r2SCAN predicts that neutral helium in an interstitial position in Pb2Ag5O6 (#162) (39-site supercell) has a mean density of states in a window of roughly ±0.4 eV centred on EF of 0.093 states/eV per atom. PBEsol gives Ga substituting for Ru in Ru2B3 (P63/mmc) (6.25% Ga) a mean density of states in a window of roughly ±0.4 eV centred on EF of 0.249 states/eV per atom. PBEsol predicts that a neutral scandium vacancy (site 1 of 2) in BiInSc4N2 (#187) (32-site supercell) has a mean density of states in a window of roughly ±0.4 eV centred on EF of 0.484 states/eV per atom. rVV10 gives TaZr3Se7Te (#8) a mean density of states in a window of roughly ±0.4 eV centred on EF of 0.366 states/eV per atom.